Crystal, Space group, System, experiment, Functional, Computed VBM–CBM gap [eV]
K2TeCl4, I4/mmm, -, -, RS-DDH, 4.4
MgAgGaS3, Cm, -, -, DFT-HSE06, 2.0
CaSiF6, Fm-3m, -, -, DFT (LDA), 7.4
Zn8Se5Te3, P3m1, -, -, HISS, 1.8
wurtzite BeTe, P63mc, +2.4% biaxial strain in the (0001) plane, unstrained BeTe (F-43m): band gap 2.8 eV, N12-SX, 2.9
BeZnSnSiP4, I-4, lattice parameters set to BeCdSnSiP4 values, -, DFT-HSE06, 1.6
FrLi3S2, P-3m1, "(10-10) biaxial strain, ε = -1%", -, DD-PBE0, 4.9
YPdGa6, P4/mmm, -, -, DFT-PBEsol, 0.0